DFT results

- Al₂Ti (Cmmm), 0.2 at.% Ti excess, a < b: r²SCAN + dilute-defect thermodynamics (remark: this method missed its lab check on diffusion in compounds; a lower path may exist; uses lower magnetic states in which it wasn't relaxed) effective diffusion activation energy, Ti vacancy mechanism, c direction, 300 °C, including vacancy formation and migration 5.63 eV, effective diffusion activation energy parallel to c at 300 °C, divacancy mechanism, including formation and migration terms 5.25 eV
- pentatitanium trisilicide (P6₃/mcm), off-stoichiometric, +0.2 at.% Ti: RPBE + dilute-defect thermodynamics (remark: the same calculation in r2SCAN missed its lab check on diffusion in compounds) Q_eff for basal-plane diffusion via Ti vacancies at 300 °C, E_f + Em 5.95 eV, Q_eff for basal-plane diffusion via divacancies at 300 °C, E_f + Em 5.42 eV